First-principles data

crystal  space group  theory  max. atomic moment [Bohr magnetons]  magnetization [T]  absolute value of the spin polarization at E_F [%]  FM stabilisation energy against the most favourable competing order [meV per magnetic atom]
Fe2Al  P-3m1  r2SCAN  2.55  1.51  16  111